Computed values

PBE0-D3(BJ)//ωB97X-D3(BJ) gives the gas-phase dissociative electron attachment e⁻ + C6H5Cl → Ph⁻ + Cl (parent molecule: chlorobenzene) (remark: not checked against measurements) a 0 K thermochemical limit for the reaction of 3.23 eV.
PBE0-D3(BJ)//ωB97X-D3(BJ) gives the gas-phase dissociative ionization e⁻ + C2H5I → CH2ICH2⁺ (rearranged) + H + 2 e⁻ (parent molecule: iodoethane) a 0 K thermochemical limit for the reaction of 11.30 eV.
ωB97M-V//ωB97X-D3(BJ) predicts that dissociative electron attachment to gas-phase SnCl2(NH2) producing SnCl2⁻ and NH2 (remark: not checked against measurements) has a 0 K thermochemical limit for the reaction of -0.34 eV.
ωB97M-V//ωB97X-D3(BJ) gives the formation of the NHCl⁺/Cl⁻ ion pair in electron collisions with free NHCl2 molecules (remark: not checked against measurements; a ground state's spin is unsure) a 0 K thermochemical limit for the reaction of 8.89 eV.
r2SCAN-D4//ωB97X-D3(BJ) gives the gas-phase reaction e + HfF(OH)3 → OH⁺ + HfF(OH)2 + 2e (remark: not checked against measurements) a 0 K thermochemical limit for the reaction of 18.55 eV.
ωB97M-V//ωB97X-D3(BJ) gives the gas-phase dissociative ionization e⁻ + SiF(NH2) → SiF⁺ + NH2 + 2 e⁻ (remark: not checked against measurements) a 0 K thermochemical limit for the reaction of 11.86 eV.
r2SCAN-D4//ωB97X-D3(BJ) gives the gas-phase dissociative electron attachment e⁻ + WF6(NMe3) → WF6⁻ + NMe3 (remark: not checked against measurements) a 0 K thermochemical limit for the reaction of -2.19 eV.
B2GP-PLYP-D3(BJ)//ωB97X-D3(BJ) gives the gas-phase dissociative ionization e⁻ + SiF2(SH) → SiF(SH) + F⁺ + 2 e⁻ (remark: not checked against measurements) a 0 K thermochemical limit for the reaction of 22.00 eV.
B2GP-PLYP-D3(BJ)//ωB97X-D3(BJ) gives the loss of O⁻ from LaOF on gas-phase electron attachment to leave neutral LaF (remark: not checked against measurements) a 0 K thermochemical limit for the reaction of 5.89 eV.
PBE0-D3(BJ)//ωB97X-D3(BJ) predicts that the loss of H⁻ from AlHBr on gas-phase electron attachment to leave neutral AlBr (remark: not checked against measurements) has a 0 K thermochemical limit for the reaction of 0.97 eV.
PBE0-D3(BJ)//ωB97X-D3(BJ) predicts that the gas-phase dissociative ionization e⁻ + CF3OCHF2 → CHF2OCF2⁺ + F + 2 e⁻ (parent molecule: difluoromethyl trifluoromethyl ether) has a 0 K thermochemical limit for the reaction of 13.12 eV.
B2GP-PLYP-D3(BJ)//ωB97X-D3(BJ) gives the gas-phase ion-pair formation e⁻ + HfCl2(NEt2) → HfCl2⁻ + NEt2⁺ (rearranged) + e⁻ (remark: not checked against measurements) a 0 K thermochemical limit for the reaction of 7.92 eV.
ωB97M-V//ωB97X-D3(BJ) predicts that the reaction GaF2(OH)(g) + e⁻ → GaF2⁺(g) + OH(g) + 2e⁻ (remark: not checked against measurements) has a 0 K thermochemical limit for the reaction of 13.43 eV.
B2GP-PLYP-D3(BJ)//ωB97X-D3(BJ) gives the H-loss channel forming AsHI⁻ in DEA to gaseous AsH2I (remark: not checked against measurements) a 0 K thermochemical limit for the reaction of 1.18 eV.
CCSD(T)//ωB97X-D3(BJ) gives the gas-phase dissociative electron attachment e⁻ + CF2ClI → CFClI + F⁻ (remark: not checked against measurements) a 0 K thermochemical limit for the reaction of 1.45 eV.
PBE0-D3(BJ)//ωB97X-D3(BJ) gives the gas-phase dissociative electron attachment e⁻ + Al(Me-amd) → Al + Me-amd⁻ (Me-amd: N,N'-dimethylacetamidinato) (remark: not checked against measurements) a 0 K thermochemical limit for the reaction of 2.66 eV.